TmPdSn (space group #189) by DFT-r2SCAN -> interband ε2 at 3 eV 16, interband ε2 at 5 eV 7.1
La6CoNiSn2 (space group #139) by DFT-r2SCAN -> interband ε2 at 3 eV 14, interband ε2 at 5 eV 6.8
SrPd4Zn8 (space group #139) by DFT-r2SCAN -> interband ε2 at 3 eV 8.1, interband ε2 at 5 eV 4.6
Y4AgZn3 (space group #166) by DFT-r2SCAN -> interband ε2 at 0.5 eV 41, interband ε2 at 0.75 eV 18, interband ε2 at 1 eV 15, interband ε2 at 1.25 eV 15, interband ε2 at 1.5 eV 16, interband ε2 at 2 eV 14
Y8C3O (space group #166) by r²SCAN+rVV10 -> interband ε2 at 3 eV 7.1, interband ε2 at 5 eV 4.3
YHfZn17 (space group #160) by DFT-r2SCAN -> interband ε2 at 0.5 eV 68, interband ε2 at 0.75 eV 61, interband ε2 at 1 eV 45, interband ε2 at 1.25 eV 32, interband ε2 at 1.5 eV 29, interband ε2 at 2 eV 30
CaNi4Cu8 (space group #139) by DFT-r2SCAN -> interband ε2 at 3 eV 12, interband ε2 at 5 eV 5.9
FeNi4Cu (space group #47) by DFT-r2SCAN -> interband ε2 at 3 eV 12, interband ε2 at 5 eV 5.2